- hydroxyl-covered monoclinic HfO2(-111) with OH densities of 2.3 nm⁻² (terminal) and 2.3 nm⁻² (bridging), C atom (in C5H12CuSi; bonded to 2 H, C and Cu) of the adsorbed product of the step O-H* + Cu(hfac)(vtms) → O-Cu(vtms)* + Hhfac (vtms = vinyltrimethylsilane), coverage 0.76 per nm²: r2SCAN ΔSCF on r2SCAN+rVV10 geometries (remark: not checked against measurements; the product may have lower forms) core-level C 1s binding-energy shift (relative to C bonded to 2 H, C and Cu in gaseous Cu(hfac)(vtms)) -0.83 eV, initial-state part of the C 1s shift (relative to C bonded to 2 H, C and Cu in gaseous Cu(hfac)(vtms)) 0.02 eV, final-state (screening) part of the C 1s shift (relative to C bonded to 2 H, C and Cu in gaseous Cu(hfac)(vtms)) -0.85 eV
- OH-terminated α-cristobalite SiO2(101) bearing 4.9 single Si–OH groups per square nanometer, C atom (in a molecule with no bond to the surface; bonded to O and 2 C; one of 2 alike) of intact adsorbed 2,2,6,6-tetramethyl-3,5-heptanedione (enol), coverage 0.61 per nm²: HSE06 ΔSCF on r2SCAN+rVV10 geometries (remark: not checked against measurements) core-level C 1s binding-energy shift (relative to C bonded to O and 2 C in gaseous Hthd, a mean over 2 such atoms) 0.42 eV